Computed values

Q: What does r²SCAN+rVV10 give for the reaction Mo(CO)6 → Mo(CO)5* + CO on amorphous SiO2 with 4.1 OH per nm² (1.45 nm² cell) (remark: one patch of a glass that a learned potential made; the slab has a lower form)?
A: The d_TS(Mo–O) of the bond formed in the reaction is 2.88 Å, the d_TS(Mo–C) of the bond cleaved in the reaction is 3.02 Å, the TS imaginary frequency (lower bound) is 85 cm-1 and the zero-point correction to the TS energy referenced to the separated reactants is -0.01 eV.

Q: What does r²SCAN+rVV10 give for the reaction MoO2(acac)2 → MoO(acac)2* + O* (MoO2(acac)2 = bis(acetylacetonato)dioxomolybdenum) on clean W(110) (1.48 nm² periodic slab model) (remark: other bonds change too; the saddle may be that of another motion)?
A: The d_TS(Mo–O) of the bond cleaved in the reaction is 2.85 Å and the TS imaginary frequency (lower bound) is 25 cm-1.

Q: What does r²SCAN+rVV10 give for the reaction MoF6 → MoF5* + F* (dissociative adsorption) on clean monoclinic HfO₂(1̄11) (1.31 nm² simulation cell) (remark: the saddle covers only a later part of the step)?
A: The d(Mo–O) at the TS (bond formed) is 2.63 Å, the d(F–Hf) at the TS (bond formed) is 2.13 Å, the d(Mo–F) at the TS (bond cleaved) is 3.57 Å and the lower limit of the transition-state imaginary frequency is 82 cm-1.

Task: estimate the r²SCAN+rVV10 result for the reaction Mo(CO)6 → Mo(CO)5* + CO on β-Si₃N₄(0001) slab carrying 6.0 OH and 6.0 NH surface groups per nm² (1.50 nm² periodic slab model) (remark: the slab has a lower form).
Answer: d_TS(Mo–O) of the bond formed in the reaction 2.81 Å, d_TS(Mo–C) of the bond cleaved in the reaction 2.80 Å, TS imaginary frequency (lower bound) 117 cm-1 and zero-point correction to the TS energy referenced to the separated reactants -0.02 eV

Q: What does r²SCAN+rVV10 give for the reaction Mo(MeCp)(CO)2(NO) → Mo(MeCp)(CO)(NO)* + CO (Mo(MeCp)(CO)2(NO) = dicarbonyl(methylcyclopentadienyl)(nitrosyl)molybdenum) on amorphous TiO2 with 4.1 OH per nm² (1.46 nm² cell) (remark: one patch of a glass that a learned potential made)?
A: The d_TS(Mo–O) of the bond formed in the reaction is 2.09 Å, the d_TS(Mo–C) of the bond cleaved in the reaction is 2.75 Å and the TS imaginary frequency (lower bound) is 137 cm-1.

Q: What does r²SCAN+rVV10 give for the etch step *MoO + *O → MoO2(g) (the Mo is an adatom, and takes O from the terrace) on Mo(110) with 8.0 O per nm² on its terrace (1.12 nm² cell)?
A: The Mo-O separation at the saddle point (bond formed in the reaction) is 2.74 Å, the length of the shortest of 3 scissile Mo-O bonds in the transition-state geometry is 2.03 Å, the Mo–O separation at the saddle point (longest of 3 bonds broken in the reaction) is 3.95 Å and the lower limit of the imaginary vibrational frequency at the transition state is 153 cm-1.

Q: What does r²SCAN+rVV10 give for the reaction Mo(MeCp)(CO)2(NO) → Mo(MeCp)(CO)(NO)* + CO (Mo(MeCp)(CO)2(NO) = dicarbonyl(methylcyclopentadienyl)(nitrosyl)molybdenum) on OH-covered Cu₂O(100) (5.6 bridging OH per nm²), a model for native Cu oxide (1.43 nm² periodic slab model)?
A: The d_TS(Mo–O) of the bond formed in the reaction is 2.38 Å, the d_TS(Mo–C) of the bond cleaved in the reaction is 2.60 Å and the TS imaginary frequency (lower bound) is 98 cm-1.

Task: estimate the r²SCAN+rVV10 result for the reaction Mo(CO)6 → Mo(CO)5* + CO on hydroxylated monoclinic ZrO₂(1̄11) facet bearing 4.5 bridging OH groups per square nanometer (1.33 nm² periodic slab model).
Answer: d_TS(Mo–O) of the bond formed in the reaction 2.84 Å, d_TS(Mo–C) of the bond cleaved in the reaction 2.60 Å, TS imaginary frequency (lower bound) 149 cm-1 and zero-point correction to the TS energy referenced to the separated reactants -0.01 eV